Computed values

NbTi2Te6 [#12], two-dimensional crystal, 2L by rev-vdW-DF2 => workfunction 4.91 eV